Computed values

PBE+U predicts that Eu4PrGeSi2 [I4/mcm, #140] has an enthalpy of formation of -0.5 eV atom⁻¹.

PET-MAD-S 1.6 (machine-learned potential) predicts that Na8InHg3Pb4 [P-6m2] has an enthalpy of formation of -0.2 eV atom⁻¹.

optB88-vdW gives AuCu3-type YIn3 an enthalpy of formation of -0.4 eV atom⁻¹.

DFT (r2SCAN) gives CaPt5 [P6/mmm, #191] (remark: doubtful: it includes the strain energy of another functional's geometry) an enthalpy of formation of -0.6 eV atom⁻¹.

DFT-LDA gives PdAu2 [Cmcm, #63] (remark: doubtful: it includes the strain energy of another functional's geometry) an enthalpy of formation of 0.0 eV atom⁻¹.

DFT (PBE) predicts that TaCr5N6 [C2/m, #12] has an enthalpy of formation of -0.6 eV atom⁻¹.

PET-OMat-S (machine-learned potential) gives GaIn2BN4 [Cm, #8] an enthalpy of formation of 0.0 eV atom⁻¹.

rev-vdW-DF2 predicts that BeTiCTe [R3m] has an enthalpy of formation of 0.2 eV atom⁻¹.

DFT (PBEsol) predicts that RuCuTi2 [P4/mmm, #123] has an enthalpy of formation of -0.4 eV atom⁻¹.

MACE-MPA-0 (machine-learned potential) gives ZnAl2O4 [I4/mmm, #139] an enthalpy of formation of -1.6 eV atom⁻¹. In the lab, ZnAl2O4 (cubic, Fd-3m) shows a formation enthalpy of -2071.1 kJ/mol, or -3.0665 eV/atom (298 K).

MACE-MPA-0+D3(BJ) (machine-learned potential) predicts that Ce3ZrO8 [P4/mmm, #123] has an enthalpy of formation of -3.6 eV atom⁻¹.

AM05 gives Ni5AuZn6 [Pmmm, #47] (remark: doubtful: it includes the strain energy of another functional's geometry) an enthalpy of formation of -0.3 eV atom⁻¹.